DFT results

| Compound | Space group | Functional | Average electron effective mass [mₑ] |
|---|---|---|---|
| In₃GaAl₂Sb₆ | Pmm2, #25 | r2SCAN | 0.04 |